PBE run on tin lead germanide SnPbGe₂ [P-4m2] (remark: doubtful) finished: electronic DOS in a window of about ±0.2 eV centered on the Fermi energy = 0.132 states/eV per atom
PBE+SOC run on Mg-Cd compound MgCd [Fd-3m], lattice fixed to that of LiCd finished: electronic DOS in a window of about ±0.2 eV centered on the Fermi energy = 0.336 states/eV per atom, average band velocity magnitude at E_F = 10.71 10⁵ m/s
revPBE run on IrPt2TiSi4 [Pm] finished: electronic DOS in a window of about ±0.2 eV centered on the Fermi energy = 0.353 states/eV per atom
LDA run on barium ruthenium niobium oxide Ba₂RuNbO₆ [P4/mmm], biaxial ε_∥ = -1.5%, (110) plane finished: electronic DOS in a window of about ±0.2 eV centered on the Fermi energy = 0.423 states/eV per atom, spin polarization near E_F = -0.93 %, maximum spin magnetic moment on a single atom = 0.195 Bohr magnetons
PBE run on Ir2PtNiSi4 [Amm2], -3.6% biaxial strain in the (010) plane finished: electronic DOS in a window of about ±0.2 eV centered on the Fermi energy = 0.394 states/eV per atom
r²SCAN+rVV10 run on simple cubic elemental tin (remark: doubtful) finished: electronic DOS in a window of about ±0.2 eV centered on the Fermi energy = 0.537 states/eV per atom, average band velocity magnitude at E_F = 13.65 10⁵ m/s
PBE run on zirconium titanium selenide ZrTiSe₄ [P-4m2], P = 3 GPa (remark: doubtful) finished: electronic DOS in a window of about ±0.2 eV centered on the Fermi energy = 0.116 states/eV per atom
PBE run on Mo-Pt-Ni compound MoPtNi [Imm2], +2% axial strain in the [001] direction finished: electronic DOS in a window of about ±0.2 eV centered on the Fermi energy = 0.665 states/eV per atom, average band velocity magnitude at E_F = 4.177 10⁵ m/s
PW91 run on BaSrMgReO₆ [F-43m], +0.75% axial strain in the [001] direction finished: electronic DOS in a window of about ±0.2 eV centered on the Fermi energy = 0.391 states/eV per atom, spin polarization near E_F = 77.75 %, maximum spin magnetic moment on a single atom = 0.659 Bohr magnetons
r2SCAN run on Y-Sn compound YSn₃ [Pm-3m] (remark: doubtful) finished: electronic DOS in a window of about ±0.2 eV centered on the Fermi energy = 0.467 states/eV per atom, average band velocity magnitude at E_F = 7.605 10⁵ m/s
r2SCAN run on TiSnTaS6 [P3m1] finished: electronic DOS in a window of about ±0.2 eV centered on the Fermi energy = 0.270 states/eV per atom
PBEsol run on Cd₂SeTe [R-3m], (0001) biaxial strain, ε_∥ = +2.4%, ε_⊥ = 0 finished: electronic DOS in a window of about ±0.2 eV centered on the Fermi energy = 0.355 states/eV per atom, average band velocity magnitude at E_F = 4.239 10⁵ m/s, strain energy = 10.82 meV atom⁻¹, average in-plane stress (tensile positive) = 2.956 GPa